DFT results

| formula | symmetry | method | calculated Eg (direct) [eV] |
|---|---|---|---|
| aluminum orthotantalate (AlTaO4) | P2/c | HSE06@PBE | 5.674 |